We ran DFT-r2SCAN on AgAsS2 (R-3) and found that its per-axis rms displacement of Ag atoms from equilibrium at 0 K is 0.055 angstrom, its per-axis rms displacement of As atoms from equilibrium at 0 K is 0.047 angstrom and its per-axis rms displacement of S atoms from equilibrium at 0 K is 0.057 angstrom.
We ran DFT-r2SCAN on Pb2(C2O4)Cl2 (#12) and found that its per-axis rms displacement of Pb atoms from equilibrium at 0 K is 0.040 angstrom, its per-axis rms displacement of C atoms from equilibrium at 0 K is 0.056 angstrom, its per-axis rms displacement of O atoms from equilibrium at 0 K is 0.065 angstrom and its per-axis rms displacement of Cl atoms from equilibrium at 0 K is 0.064 angstrom.
When NbP (#109) is calculated with DFT-r2SCAN, the per-axis rms displacement of Nb atoms from equilibrium at 0 K is 0.031 angstrom and the per-axis rms displacement of P atoms from equilibrium at 0 K is 0.042 angstrom.
When YAgP2Se6 (#163) is calculated with r2SCAN+rVV10, the per-axis rms displacement of Ag atoms from equilibrium at 0 K is 0.073 angstrom, the per-axis rms displacement of Y atoms from equilibrium at 0 K is 0.044 angstrom, the per-axis rms displacement of P atoms from equilibrium at 0 K is 0.048 angstrom and the per-axis rms displacement of Se atoms from equilibrium at 0 K is 0.048 angstrom.
When X2-Sc2SiO5 is calculated with DFT-r2SCAN, the per-axis rms displacement of Sc atoms from equilibrium at 0 K is 0.042 angstrom, the per-axis rms displacement of Si atoms from equilibrium at 0 K is 0.040 angstrom and the per-axis rms displacement of O atoms from equilibrium at 0 K is 0.056 angstrom.
We ran r2SCAN+U on Mg2NiWO6 (R3) and found that its per-axis rms displacement of Mg atoms from equilibrium at 0 K is 0.050 angstrom, its per-axis rms displacement of Ni atoms from equilibrium at 0 K is 0.039 angstrom, its per-axis rms displacement of W atoms from equilibrium at 0 K is 0.026 angstrom and its per-axis rms displacement of O atoms from equilibrium at 0 K is 0.053 angstrom.
We ran DFT-r2SCAN on K2C2O4 (#55) and found that its per-axis rms displacement of K atoms from equilibrium at 0 K is 0.062 angstrom, its per-axis rms displacement of C atoms from equilibrium at 0 K is 0.059 angstrom and its per-axis rms displacement of O atoms from equilibrium at 0 K is 0.073 angstrom.
When LaAgSnSe3 (#11) is calculated with r2SCAN+rVV10, the per-axis rms displacement of Ag atoms from equilibrium at 0 K is 0.050 angstrom, the per-axis rms displacement of La atoms from equilibrium at 0 K is 0.038 angstrom, the per-axis rms displacement of Sn atoms from equilibrium at 0 K is 0.046 angstrom and the per-axis rms displacement of Se atoms from equilibrium at 0 K is 0.045 angstrom.
When AgSc5Te8 (F-43m) is calculated with r2SCAN+rVV10, the per-axis rms displacement of Ag atoms from equilibrium at 0 K is 0.048 angstrom, the per-axis rms displacement of Sc atoms from equilibrium at 0 K is 0.051 angstrom and the per-axis rms displacement of Te atoms from equilibrium at 0 K is 0.042 angstrom.
When Heusler Ni2ZnGe is calculated with DFT-r2SCAN, the per-axis rms displacement of Ni atoms from equilibrium at 0 K is 0.051 angstrom, the per-axis rms displacement of Zn atoms from equilibrium at 0 K is 0.044 angstrom and the per-axis rms displacement of Ge atoms from equilibrium at 0 K is 0.041 angstrom.
We ran r2SCAN+U on SrCo2F6 (#162) and found that its per-axis rms displacement of Sr atoms from equilibrium at 0 K is 0.042 angstrom, its per-axis rms displacement of Co atoms from equilibrium at 0 K is 0.044 angstrom and its per-axis rms displacement of F atoms from equilibrium at 0 K is 0.068 angstrom.
When SrLaGaO4 (#107) is calculated with DFT-r2SCAN, the per-axis rms displacement of Sr atoms from equilibrium at 0 K is 0.038 angstrom, the per-axis rms displacement of La atoms from equilibrium at 0 K is 0.034 angstrom, the per-axis rms displacement of Ga atoms from equilibrium at 0 K is 0.036 angstrom and the per-axis rms displacement of O atoms from equilibrium at 0 K is 0.060 angstrom.
We ran DFT-r2SCAN on Ba3Al5 (#194) and found that its per-axis rms displacement of Ba atoms from equilibrium at 0 K is 0.046 angstrom and its per-axis rms displacement of Al atoms from equilibrium at 0 K is 0.062 angstrom.
We ran DFT-r2SCAN on MgIrTaO6 (P42nm) and found that its per-axis rms displacement of Mg atoms from equilibrium at 0 K is 0.049 angstrom, its per-axis rms displacement of Ir atoms from equilibrium at 0 K is 0.025 angstrom, its per-axis rms displacement of Ta atoms from equilibrium at 0 K is 0.028 angstrom and its per-axis rms displacement of O atoms from equilibrium at 0 K is 0.053 angstrom.
When double perovskite Ba2CoReO6 is calculated with r2SCAN+U, the per-axis rms displacement of Ba atoms from equilibrium at 0 K is 0.035 angstrom, the per-axis rms displacement of Co atoms from equilibrium at 0 K is 0.041 angstrom, the per-axis rms displacement of Re atoms from equilibrium at 0 K is 0.027 angstrom and the per-axis rms displacement of O atoms from equilibrium at 0 K is 0.059 angstrom.
When CaY2Si2S8 (#9) is calculated with DFT-r2SCAN, the per-axis rms displacement of Ca atoms from equilibrium at 0 K is 0.060 angstrom, the per-axis rms displacement of Y atoms from equilibrium at 0 K is 0.044 angstrom, the per-axis rms displacement of Si atoms from equilibrium at 0 K is 0.050 angstrom and the per-axis rms displacement of S atoms from equilibrium at 0 K is 0.056 angstrom.